Computed values

compound & system & functional & remark & workfunction [eV] \\
\hline
HfZrTaS6 & two-dimensional crystal, +2.4% in-plane biaxial strain & AM05 & doubtful & 5.3 \\
FeCoPI & two-dimensional crystal & PBEsol & doubtful & 3.1 \\
PtSeTe & sheet & LDA & - & 5.0 \\
SnGeTe4 & sheet & HSE06 & doubtful: this k-mesh is coarse for a metal & 5.3 \\
argentous fluoride & two-dimensional crystal & LDA & - & 7.3 \\
cobaltous iodide & two-dimensional crystal & PBEsol & doubtful & 4.4 \\
ordered NbS1.5Te0.5 & two-dimensional crystal, uniaxially strained by -1.6% along a shortest lattice vector & r2SCAN & doubtful & 5.9 \\
WMo2ReS8 & two-dimensional crystal, uniaxial strain of +2% parallel to the shortest primitive vector, no Poisson relaxation & r2SCAN & - & 4.3 \\
TaS2 & sheet, -2.4% uniaxial strain in its plane, at right angles to a shortest lattice vector & WC & - & 6.0 \\
magnesium dodecaboride & two-dimensional crystal & r2SCAN & - & 5.7 \\
chromium disulfide & two-dimensional crystal & HSE06 & not the ground state; doubtful: this k-mesh is coarse for a metal & 6.9 \\
vanadium oxymonochloride & two-dimensional crystal, +4.8% in-plane biaxial strain & PBEsol & - & 5.6 \\
HfZrS2Te2 & two-dimensional crystal, uniaxial strain of +1.5% in the sheet plane, transverse to the shortest primitive vector, no Poisson relaxation & r2SCAN+rVV10 & doubtful & 5.1 \\
Hf4Se3Te5 & sheet, -0.75% biaxial strain in its plane & PBEsol & doubtful & 4.8 \\
GeSSe & sheet & LDA+SOC & doubtful & 6.1 \\
ZrSnSSe3 & two-dimensional crystal, -1% in-plane uniaxial strain perpendicular to the shortest lattice vector & PBEsol & - & 5.8 \\